{"compound": "GeO2 with an amorphous structure", "system": "reaction Ge-O + H2 → Ge-H + H-O of one molecule with one Ge-O bond, lowest identified by screening such bonds", "method": "rev-vdW-DF2 on r2SCAN+rVV10 geometries", "remark": "barely checked against measurements; a learned potential made the glass; probably about 0.2 eV too low, to judge by coupled cluster on molecules; reducing the cations instead may be far more favourable", "TS energy (relative to the isolated molecule and bare glass) [eV]": 1.26}